loss of one H atom from adsorbed TaHF<sub>4</sub> to the surface, forming TaF<sub>4</sub>* and H*, on Al-terminated Al<sub>3</sub>Ta(110) by harmonic transition-state theory on optB88-vdW//rev-vdW-DF2 (remark: the same calculation in rev-vdW-DF2 missed its lab check on barriers) => log10 of the forward rate constant in s⁻¹ at 200 °C 10.1, log10 of the forward rate constant in s⁻¹ at 300 °C 10.7, log10 of the forward rate constant in s⁻¹ at 400 °C 11.1, 300 °C reverse rate constant per site at unit coverages, log10(k/s⁻¹) 12.3
reaction Ru(C2H5)Cp(CO)2* + H* → RuCp(CO)2* + C2H6* on Ru(0001) by harmonic transition-state theory on optB88-vdW//rev-vdW-DF2 (remark: the same calculation in rev-vdW-DF2 missed its lab check on barriers) => common logarithm of the rate constant of the forward reaction in s⁻¹ per site, at 200 °C and unit coverages 1.8, common logarithm of the rate constant of the forward reaction in s⁻¹ per site, at 300 °C and unit coverages 3.8, common logarithm of the rate constant of the forward reaction in s⁻¹ per site, at 400 °C and unit coverages 5.3, 300 °C reverse rate constant per site at unit coverages, log10(k/s⁻¹) -5.8
scission of surface-bound CF<sub>3</sub>C(O)<sub>2</sub>CHC(CF<sub>3</sub>)O into surface-bound CHC(CF<sub>3</sub>)O and CF<sub>3</sub>C(O)O on Ir(111) by harmonic transition-state theory on r²SCAN+rVV10//rev-vdW-DF2 (remark: the same calculation in rev-vdW-DF2 missed its lab check on barriers) => log10 of the forward rate constant in s⁻¹ at 200 °C 11.4, log10 of the forward rate constant in s⁻¹ at 300 °C 11.7, log10 of the forward rate constant in s⁻¹ at 400 °C 11.9, 300 °C reverse rate constant per site at unit coverages, log10(k/s⁻¹) 2.7
dissociation of adsorbed SiH into adsorbed H and Si on W(110) by harmonic transition-state theory on rev-vdW-DF2 (remark: this method missed its lab check on barriers; the saddle is mainly another motion than the bond's breaking) => log10 of the forward rate constant in s⁻¹ at 200 °C 10.2, log10 of the forward rate constant in s⁻¹ at 300 °C 10.7, log10 of the forward rate constant in s⁻¹ at 400 °C 11.1, 300 °C reverse rate constant per site at unit coverages, log10(k/s⁻¹) 7.7
chlorine transfer from adsorbed MoCl<sub>2</sub> to the Si-terminated (10-11) surface of hexagonal MoSi<sub>2</sub> to form adsorbed MoCl by harmonic transition-state theory on optB88-vdW//rev-vdW-DF2 (remark: the same calculation in rev-vdW-DF2 missed its lab check on barriers; a bond is so stretched that an adsorbate may be little more than its pieces; the barrier may be too low, as DFT didn't follow the whole path; the barrier may be far too high, as the path may not begin at the reactant's lowest pose; the path may not begin at the reactant's pose) => log10 of the forward rate constant in s⁻¹ at 200 °C 8.0, log10 of the forward rate constant in s⁻¹ at 300 °C 8.8, log10 of the forward rate constant in s⁻¹ at 400 °C 9.3
surface reaction Si<sub>2</sub>H<sub>6</sub>* + Br* → SiH<sub>3</sub>SiH<sub>2</sub>* + HBr* on the Si-terminated (112) surface of tetragonal WSi<sub>2</sub> by harmonic transition-state theory on optB88-vdW//rev-vdW-DF2 (remark: the same calculation in rev-vdW-DF2 missed its lab check on barriers; a lower path, on which other bonds change too, may exist) => common logarithm of the rate constant of the forward reaction in s⁻¹ per site, at 200 °C and unit coverages -1.5, common logarithm of the rate constant of the forward reaction in s⁻¹ per site, at 300 °C and unit coverages 0.9, common logarithm of the rate constant of the forward reaction in s⁻¹ per site, at 400 °C and unit coverages 2.5, 300 °C reverse rate constant per site at unit coverages, log10(k/s⁻¹) 6.5
the reaction Mo(PhEt)* → Mo(cyclo[C(CHCH3)CHCHCHCHCH])* + H* on Mo(110), PhEt: ethylbenzene by harmonic transition-state theory on rev-vdW-DF2 (remark: this method missed its lab check on barriers) => log10 of the forward rate constant in s⁻¹ at 200 °C 9.0, log10 of the forward rate constant in s⁻¹ at 300 °C 9.6, log10 of the forward rate constant in s⁻¹ at 400 °C 10.1, 300 °C reverse rate constant per site at unit coverages, log10(k/s⁻¹) 4.4
the reaction Al(C2H5)Cl* → Al(C2H5)* + Cl* on Al/Co-terminated CoAl(110) by harmonic transition-state theory on optB88-vdW//rev-vdW-DF2 (remark: the same calculation in rev-vdW-DF2 missed its lab check on barriers) => log10 of the forward rate constant in s⁻¹ at 200 °C 10.6, log10 of the forward rate constant in s⁻¹ at 300 °C 10.9, log10 of the forward rate constant in s⁻¹ at 400 °C 11.1, 300 °C reverse rate constant per site at unit coverages, log10(k/s⁻¹) 9.8